At the r2SCAN-D4//ωB97X-D3(BJ) level, the gas-phase DEA channel Fe(allyl) + e⁻ → allyl⁻ + Fe (remark: not checked against measurements; a ground state's spin is unsure) shows a 0 K thermochemical threshold energy of 1.36 eV.
According to B2GP-PLYP-D3(BJ)//ωB97X-D3(BJ), dissociative electron attachment to gas-phase CoH(CO) yielding H⁻ and Co(CO) (remark: not checked against measurements) has a 0 K thermochemical threshold energy of 2.69 eV.
At the ωB97M-V//ωB97X-D3(BJ) level, the gas-phase ion-pair formation e⁻ + InMe2(SiCl3) → InMe2⁺ + SiCl3⁻ + e⁻ (remark: not checked against measurements) shows a 0 K thermochemical threshold energy of 5.66 eV.
According to CCSD(T)//ωB97X-D3(BJ), the gas-phase dissociative ionization e⁻ + SiMe2(nPr) → SiMe2 + nPr⁺ (rearranged) + 2 e⁻ (remark: not checked against measurements) has a 0 K thermochemical threshold energy of 9.79 eV.
At the PBE0-D3(BJ)//ωB97X-D3(BJ) level, the gas-phase EI fragmentation AlHI2 + e⁻ → [AlI2]⁺ + H + 2e⁻ (remark: not checked against measurements) shows a 0 K thermochemical threshold energy of 10.45 eV.
According to B2GP-PLYP-D3(BJ)//ωB97X-D3(BJ), the electron-induced loss of a singly charged bromine cation from gas-phase CClBrI leaving neutral CClI and 2 free electrons (remark: not checked against measurements) has a 0 K thermochemical threshold energy of 14.09 eV.
According to PBE0-D3(BJ)//ωB97X-D3(BJ), the gas-phase ion-pair formation e⁻ + InMeF2 → InF2⁻ + CH3⁺ + e⁻ (remark: not checked against measurements) has a 0 K thermochemical threshold energy of 9.55 eV.
According to ωB97M-V//ωB97X-D3(BJ), the gas-phase dissociative electron attachment e⁻ + ScCl2(NEtMe) → ScCl(NEtMe)⁻ (rearranged) + Cl (remark: not checked against measurements) has a 0 K thermochemical threshold energy of 4.46 eV.
According to ωB97M-V//ωB97X-D3(BJ), the gas-phase ion-pair formation e⁻ + AlH(NMe2)2 → Al(NMe2)2⁺ + H⁻ + e⁻ (remark: not checked against measurements) has a 0 K thermochemical threshold energy of 9.19 eV.
At the B2GP-PLYP-D3(BJ)//ωB97X-D3(BJ) level, the gas-phase dissociative ionization e⁻ + VOCl2 → VOCl⁺ + Cl + 2 e⁻ (remark: not checked against measurements) shows a 0 K thermochemical threshold energy of 12.82 eV.
At the r2SCAN-D4//ωB97X-D3(BJ) level, the gas-phase ion-pair formation e⁻ + Ta(NEt)H3 → Ta(NEt)H2⁺ + H⁻ + e⁻ (remark: not checked against measurements) shows a 0 K thermochemical threshold energy of 9.72 eV.
According to PBE0-D3(BJ)//ωB97X-D3(BJ), the reaction HfO(OH)(g) + e⁻ → HfO⁺(g) + OH(g) + 2e⁻ (remark: not checked against measurements) has a 0 K thermochemical threshold energy of 12.52 eV.
According to PBE0-D3(BJ)//ωB97X-D3(BJ), the gas-phase ion-pair formation e⁻ + CrF5 → CrF4⁺ + F⁻ + e⁻ (remark: not checked against measurements) has a 0 K thermochemical threshold energy of 9.95 eV.
According to B2GP-PLYP-D3(BJ)//ωB97X-D3(BJ), the gas-phase DEA reaction TiCl4(CO) + e⁻ → TiCl3(CO)⁻ + Cl (remark: not checked against measurements) has a 0 K thermochemical threshold energy of 0.91 eV.
At the ωB97M-V//ωB97X-D3(BJ) level, the gas-phase DEA reaction WH2Cl + e⁻ → WH2⁻ + Cl (remark: not checked against measurements) shows a 0 K thermochemical threshold energy of 3.78 eV.
At the PBE0-D3(BJ)//ωB97X-D3(BJ) level, the gas-phase dissociative electron attachment e⁻ + IrCp(py) → Ir(py) + Cp⁻ (py: pyridine) (remark: not checked against measurements) shows a 0 K thermochemical threshold energy of 3.35 eV.